Computed values

We ran PBE0-D3(BJ)//ωB97X-D3(BJ) on the gas-phase dissociation MoMeCl3 → MoMeCl2 + Cl (remark: not checked against measurements) and found that its energy required to break the bond at T = 0 K is 3.76 eV.